Computed values

Calculations on an individual Pt adatom at the Pd(111) B-step with triangular microfacets with RPBE (remark: the same calculation in r2SCAN+rVV10 missed its lab check on barriers; the adatom is metastable, as it's lower once it enters or rearranges the surface; the slab's magnetism may be an artefact) yield a hopping barrier on the upper terrace of 0.146 eV, a hopping barrier along the step's foot of 0.563 eV, a barrier for descending the step by a hop, from its upper edge of 0.606 eV, a Ehrlich-Schwoebel barrier by a hop (descent saddle less terrace saddle) of 0.409 eV, a barrier for descending the step by exchange, from its upper edge of 0.197 eV and a Ehrlich-Schwoebel barrier by exchange (descent saddle less terrace saddle) of 0.000 eV.